First-principles data

HSE06 on r²SCAN geometries run on amorphous oxide with a metal composition of In:Ga:Zn = 2:1:3, O atom (bonded to 2 In, 1 Ga and 1 Zn; 3.84 Å from the defect) at interstitial H (charge -1; as H on metal; nearest metals Zn at 1.9 Å, In at 1.9 Å, Zn at 2.1 Å, Zn at 2.2 Å and In at 3.4 Å) (remark: such values missed their lab check; a learned potential made the glass; usually not the lowest form at this charge; includes a lasting rearrangement of the glass) finished: ¹⁷O C_Q = 1.94 MHz